DFT results

α-cristobalite SiO₂ cut along the (101) plane and hydroxylated to 4.9 Q³ Si–OH groups per nm², etch step (*NH)2(*O)SiF + HF(g) + HF(g) → (*NH)2SiF2 + *OH + HF(g) (HF breaking the Si-O back bond, with a second HF as the proton's relay; NH in place of two of the site's O neighbours), simulation cell of 1.63 nm²
functional: HSE06-D3(BJ)//r2SCAN+rVV10 with a ωB97M-V cluster correction
remark: not checked against measurements
simultaneous adsorption energy of both reactant molecules (below zero when bound): -1.32 eV
overall reaction energy (isolated reactants to isolated products): -0.01 eV
ΔE (separated reactants → adsorbed products): -0.49 eV